Simulation summary

We ran DFT (LDA) on NaMg2Bi2 (C2/m, No. 12) and found that its magnetic moment per atom is 0.00 μB/atom.